Simulation summary

Al3 Ga1 In2 Se3 Te3, 2D sheet by revPBE (remark: doubtful: it includes the strain energy of another functional's geometry) → energy of mixing from In5GaTe3Se3 and Al5GaTe3Se3 as such sheets -11.90 meV/atom